DFT results

formula; symmetry; experiment; functional; remark; static dielectric constant ε0
CdGeCl6; R3; -; PBE+D3(BJ); -; 6.7
titania (TiO2); P3221; TiO2 (rutile, P42/mnm): static permittivity = 173 (single crystal, along the principal crystal axis); DFT (PBE); -; 8.5
lithium bismuthate (LiBiO3); R-3; -; DFT (PBE); doubtful; 15.1
AlScN2; P-4m2; -; DFT (PBE); -; 11.3
BaSrZnTeO6; F-43m; -; DFT (PBEsol); doubtful; 25.0
SnHfO4; Pmma; -; DFT (PBEsol); -; 6.7
LiNaGeTeO6; R3; -; DFT (PBEsol); -; 8.8
potassium chloride (KCl); Pm-3m; KCl (NaCl structure, Fm-3m): static permittivity = 4.68; DFT (PBE); -; 9.6
Sr2H3NO6; P-62m; -; DFT (PBE); -; 9.7
ZnCd3Se4; Pmm2; -; DFT (PBE); doubtful; 12.6
NbTaLiNaO6; R3; -; DFT (PBEsol); -; 17.8
K2SeS2; Cmc21; -; r2SCAN+D3(BJ); -; 7.5
GaAl2In3N6; Cm; -; DFT (PBEsol); doubtful; 11.9
LuNbO4; P21; LuNbO4 (C2/c): static permittivity = 17.4 (ceramic, microwave frequency (GHz)); DFT (PBE); -; 22.8
Na2SbNbO6; Fm-3m; -; DFT (PBE); -; 47.7
Al2GaInSb4; I-42m; -; DFT (PBEsol); doubtful; 18.0